Computed values

PBEsol, fully quasi-harmonic gives ZnAg [Pnma] a full-QHA α_V/3 at room temperature (PBEsol) of 24.4 ppm/°C. r²SCAN+rVV10 predicts that Ta2Zr [I4/mmm] has a magnetization M of 0.0 Bohr magnetons per atom. r²SCAN+rVV10 predicts that BaSn [Pm-3m] has a magnetization M of 0.0 Bohr magnetons per atom. r²SCAN+U predicts that Mo3YLiO8 [P3m1] has a density of 5.66 g/cm3 and an energy relative to the most stable decomposition products of 80 meV atom⁻¹. When Mo3YLiO8 (P3m1) is measured, the density is 5.72 g/cm³ (powder).